Calculated properties

Formula	Case	Method	Remark	300 °C reverse rate constant per site at unit coverages, log10(k/s⁻¹)
elementary step NH* → H* + N* on NH/Mo(110) (12.5 NH nm⁻² preadsorbed)	periodic surface cell of 1.12 square nanometres	harmonic transition-state theory on rev-vdW-DF2	this method missed its lab check on clean surfaces' barriers	-0.1